Crystal; Space group; System; Theory; Volume strain εV [%]
Y3P2Bi; P-3m1; at 4 GPa; r2SCAN meta-GGA; -4.579
Cu4In2Sn; R-3m; external pressure of 3 GPa; r2SCAN meta-GGA; -4.341